Simulation summary

non-crystalline Ta$_2$O$_5$ with 4.7 surface OH groups per square nanometer, HfCl4 adsorbed on a full inhibitor layer of butanethiol (bound by BuSH + OH* → C4H9S* + H2O; 3.1 per nm²), surface cell area 1.27 nm², p = 10 Pa; transition-state theory on r2SCAN+rVV10 (remark: not checked against measurements; one patch of a glass that a learned potential made; the slab has a lower form; with estimated vibrations); log10(equilibrium coverage) of the molecularly adsorbed species at 250 °C, as a fraction of sites and with reactions neglected 0.0
the reaction MoO2F* → MoO2* + F* on Mo(110); harmonic transition-state theory on optB88-vdW//rev-vdW-DF2 (remark: the same calculation in rev-vdW-DF2 missed its lab check on barriers); log10 of the forward rate constant in s⁻¹ at 200 °C 5.4; log10 of the forward rate constant in s⁻¹ at 300 °C 6.5; log10 of the forward rate constant in s⁻¹ at 400 °C 7.3; log10 of the site-normalized backward rate constant in s⁻¹ at unit coverages, 300 °C 7.7
Ca-substituted Ruddlesden-Popper Sr$_3$Ti$_2$O$_7$ (1 Ca on Sr sites per 2 f.u.), stress-free, space group P1, the ideal Ruddlesden-Popper cell's axes a ≤ b; PBEsol on r2SCAN+rVV10 geometries (remark: not checked against measurements); avg. Sr Born effective charge (BEC, aa component) 2.44 e; average Z*$_{bb}$(Sr) 2.44 e; average dynamical effective charge of strontium in the c direction 2.65 e; avg. Ca Born effective charge (BEC, aa component) 2.34 e; average Z*$_{bb}$(Ca) 2.39 e; average dynamical effective charge of calcium in the c direction 2.87 e
an isolated pair of neutral Mn and Te atoms, lowest electronic state found, classical scattering by the repulsive part of the potential, by centre-of-mass energy; scalar-relativistic Hartree-Fock (remark: not checked against measurements); σ$_m$ at 100 eV 4.75 Å²; σ$_m$ at 300 eV 2.90 Å²; σ$_m$ at 1000 eV 1.50 Å²; σ$_m$ at 3000 eV 0.785 Å²